DFT results

| formula | space group | case | functional | remark | result |
|---|---|---|---|---|---|
| Li<sub>6</sub>F<sub>5</sub>Cl | P2/m, #10 | O replacing F (site 2 of 3), site fraction 1/10 | revPBE | doubtful | net μ<sub>spin</sub> per cell 1 μB |
| TaWCN | Pmm2, #25 | - | PET-OMAD-S (machine-learned potential) | - | formation enthalpy -0.6 eV/atom |
| (010) α-PbO2-type stannic oxide surface | Pbcn, #60 | thickness t = 8.7 Å | PET-MAD-S 1.6 (machine-learned potential) | - | E<sub>surf</sub> 1.6 J m-2 |
| TaTi<sub>3</sub>Si<sub>4</sub> | Pmmm, #47 | neutral vacant Ti site (site 3 of 3), supercell size: 32 atoms, reference: pure elements | DFT (PBEsol) | - | formation energy E<sub>f</sub> 1.9 eV |
| AlIn | R-3m | Si substituting for In, 1 in 16 | DFT (PBE) | doubtful | unit-cell parameter c 15.01 Å |
| Ga<sub>2</sub>CO | P3m1, #156 | - | DFT (PBE) | - | incompressibility 129 GPa |
| (100) TaNbCTe surface | Imm2, #44 | thickness t = 6.4 Å | vdW-DF-cx | - | work function 3.7 eV |
| (11-20) In<sub>3</sub>PAsSb surface | P3m1, #156 | thickness t = 8.7 Å | DFT (PBE) | doubtful: it includes the strain energy of another functional's geometry | E<sub>surf</sub> 0.4 J m-2 |